a parallel H-MoTe₂ homobilayer along the lateral displacement pathway from AbA BcB to AbA CaC (2 GPa out-of-plane compression, bottom-to-top site notation, anions capitalized) was studied in r²SCAN+rVV10 (remark: this method missed its lab check), where its Frenkel–Kontorova soliton width for a shear wall equals 2.63 nm.

a stack of two identically oriented MoS₂ monolayers gliding from the AbA BcB to the AbA CaC arrangement (1 GPa out-of-plane compression, bottom-to-top site notation, anions capitalized) was studied in rev-vdW-DF2 (remark: the same calculation in r2SCAN+rVV10 missed its lab check; sensitive to the choice of valence shells), where its Frenkel–Kontorova soliton width for a shear wall equals 3.26 nm.

a stack of two identically oriented MoSe₂ monolayers gliding from the AbA BcB to the AbA CaC arrangement (under +2% biaxial strain, stacking listed bottom to top, anions in uppercase) was studied in rev-vdW-DF2 (remark: the same calculation in r2SCAN+rVV10 missed its lab check; sensitive to the choice of valence shells), where its Frenkel–Kontorova soliton width for a shear wall equals 3.40 nm.

an antiparallel bilayer of PtS2 sliding from AbC AcB to AbC BaC stacking (at -2% biaxial strain, sites lettered from the bottom, anions in capitals) was studied in LDA (remark: the same calculation in r2SCAN+rVV10 missed its lab check), where its Frenkel–Kontorova soliton width for a shear wall equals 2.69 nm.

a stack of two identically oriented WSe₂ monolayers gliding from the AbA BcB to the AbA CaC arrangement (under -1% biaxial strain, stacking listed bottom to top, anions in uppercase) was studied in optB86b-vdW (remark: the same calculation in r2SCAN+rVV10 missed its lab check; sensitive to the choice of valence shells), where its Frenkel–Kontorova soliton width for a shear wall equals 4.35 nm.

Within LDA, AP-stacked bilayer PtSe₂ along the sliding path from AbC AcB to AbC BaC (under -4% biaxial strain, stacking listed bottom to top, anions in uppercase) (remark: the same calculation in r2SCAN+rVV10 missed its lab check) is found to have a Frenkel–Kontorova soliton width for a shear wall of 2.46 nm.

Within LDA, a stack of two identically oriented WS₂ monolayers gliding from the AbA BcB to the AbA CaC arrangement (1 GPa out-of-plane compression, bottom-to-top site notation, anions capitalized) (remark: the same calculation in r2SCAN+rVV10 missed its lab check) is found to have a Frenkel–Kontorova soliton width for a shear wall of 3.32 nm.

parallel-stacked bilayer BN sliding from the Ab Bc to the Ab Ca configuration (atomic planes listed from the bottom, A/B/C for anions and a/b/c for cations) was studied in rev-vdW-DF2 (remark: the same calculation in r2SCAN+rVV10 missed its lab check; sensitive to the choice of valence shells), where its Frenkel–Kontorova soliton width for a shear wall equals 6.95 nm.

a bilayer of WSSe (Se-W-S from the bottom) on WSSe (S-W-Se from the bottom) sliding from AbA BcB to AbA CaC stacking (atomic planes listed from the bottom, A/B/C for anions and a/b/c for cations) was studied in rev-vdW-DF2 (remark: the same calculation in r2SCAN+rVV10 missed its lab check; sensitive to the choice of valence shells), where its Frenkel–Kontorova soliton width for a shear wall equals 4.35 nm.

AP-stacked bilayer HfSe₂ along the sliding path from AbC AcB to AbC BaC (1 GPa out-of-plane compression, bottom-to-top site notation, anions capitalized) was studied in r²SCAN+rVV10 (remark: this method missed its lab check), where its Frenkel–Kontorova soliton width for a shear wall equals 3.86 nm.

bilayer α-In₂Se₃ (tetrahedral sides facing each other) sliding from AcBbA BcCaB to AcBbA CaAbC stacking (0.5 GPa out-of-plane compression, bottom-to-top site notation, anions capitalized) was studied in r²SCAN+rVV10 (remark: this method missed its lab check; a layer's own planes slip at some shifts, so it may keep its form only by symmetry), where its Frenkel–Kontorova soliton width for a shear wall equals 3.23 nm.

AP-stacked bilayer SnS₂ along the sliding path from AbC AcB to AbC BaC (under -2% biaxial strain, stacking listed bottom to top, anions in uppercase) was studied in LDA (remark: the same calculation in r2SCAN+rVV10 missed its lab check), where its Frenkel–Kontorova soliton width for a shear wall equals 3.54 nm.